Calculated properties

We ran DFT-PBEsol on ordered Mg0.5Zn0.5S0.75Te0.25 in P3m1 and found that its lowest optical phonon frequency at Γ (imaginary shown as negative) is 35.20 cm^-1, its average κL at 300 K is 4.926 W/(m·K), its 300 K lattice thermal conductivity (LTC) transverse to the c axis is 5.905 W/(m·K), its κL along the c axis at 300 K is 2.969 W/(m·K) and its average κL at 300 K (isotopically pure) is 5.082 W/(m·K).
We ran PET-OMat-S (machine-learned potential) on MoSnS2Te2 in C2 and found that its lowest optical phonon frequency at Γ (imaginary shown as negative) is 22.06 cm^-1.
When Ta3W2Mo in Cmm2 is calculated with DFT-PBEsol, the lowest optical phonon frequency at Γ (imaginary shown as negative) is 60.21 cm^-1, the electron-phonon coupling parameter is 0.403 and the mean free path of electrons at 300 K is 9.855 nm.
We ran DFT (r2SCAN) on Ta2NbV3Mn6 in Cmmm (+3% biaxial strain in the (010) plane, other dimensions held) and found that its lowest optical phonon frequency at Γ (imaginary shown as negative) is 108.9 cm^-1.
We ran DFT-PBEsol on SrPbSO6 in P312 and found that its lowest optical phonon frequency at Γ (imaginary shown as negative) is 66.04 cm^-1, its average high-frequency dielectric constant is 4.299, its static refractive index n(0) averaged over directions is 2.074 and its birefringence Δn (ne − no) is -0.419.
We ran HISS on rock-salt indium(II) telluride (-3% uniaxial strain along [111]) and found that its lowest optical phonon frequency at Γ (imaginary shown as negative) is 74.09 cm^-1.
We ran DFT (r2SCAN) on ordered Rb0.5K0.5LiSe in P4mm (-3% biaxial strain in the (110) plane) and found that its lowest optical phonon frequency at Γ (imaginary shown as negative) is 76.34 cm^-1, its average high-frequency dielectric constant is 3.775 and its static refractive index n(0) averaged over directions is 1.943.
We ran DFT (r2SCAN) on Ti3TaO in Pm-3m and found that its lowest optical phonon frequency at Γ (imaginary shown as negative) is 180.6 cm^-1.
When SiSe2F5 in C2/m (+2.25% shear strain between [100] and [010]) is calculated with r2SCAN+D3(BJ), the lowest optical phonon frequency at Γ (imaginary shown as negative) is 48.91 cm^-1.
When HfIrCu in Cmcm (+1.6% biaxial strain in the (010) plane) is calculated with PET-OMat-S (machine-learned potential), the lowest optical phonon frequency at Γ (imaginary shown as negative) is 82.51 cm^-1.
We ran DFT (r2SCAN) on VRh in Cmmm and found that its lowest optical phonon frequency at Γ (imaginary shown as negative) is 142.2 cm^-1.
When Mo5RuRhAl in Pmm2 is calculated with PET-OMat-S (machine-learned potential), the lowest optical phonon frequency at Γ (imaginary shown as negative) is 108.0 cm^-1.